Calculated properties

Measurements on Sc2Te3 (phase not stated) find a density of 5.29 g/cm³. HSE06 gives monoclinic Sc2Te3 [C2/m] a length of lattice vector a of 7.152 Å, a b lattice parameter of 12.38 Å, a cell parameter along the c axis of 7.199 Å, a crystal density of 5.226 g/cm3, a nearest-neighbor distance averaged over all atoms of 2.908 Å and a β angle of the conventional unit cell of 109.5 °.
HSE06 predicts that a germanium-for-gallium substitution in tetragonal La2Cu2Ga [P4/mbm] (site fraction 1/6) (remark: doubtful: it includes the strain energy of another functional's geometry) has an energy of substitution of -0.35 eV.
HSE06 predicts that orthorhombic MnCo3B2 (110) [Fmm2] (d_slab = 3.6 Å) has a calculated band gap of 0.00 eV.
PBEsol predicts that tetragonal Ca2Pd4SnGe3 [P-4m2] has an electronic density of states near the Fermi level (within about 0.4 eV) of 0.490 states/eV per atom.
SG4 predicts that NbPt [Pmma] has an electronic density of states near the Fermi level (within about 0.4 eV) of 0.818 states/eV per atom.
PBEsol gives Ni substituting for Co in Mn2CoB2 [Cmmm] (1 in 6) an electronic density of states near the Fermi level (within about 0.4 eV) of 0.803 states/eV per atom, a degree of spin polarisation around EF of -1.82 %, a total spin magnetic moment of the cell of 28 Bohr magnetons and a max. atomic spin moment ms of 1.751 Bohr magnetons.
MVS predicts that tetragonal Nb3Ni2 [I4/mmm] has an electronic density of states near the Fermi level (within about 0.4 eV) of 0.913 states/eV per atom.
rev-vdW-DF2 gives As substituting for N (site 2 of 4) in NbW4CN4 [P3m1] (1 in 16) an electronic density of states near the Fermi level (within about 0.4 eV) of 0.303 states/eV per atom.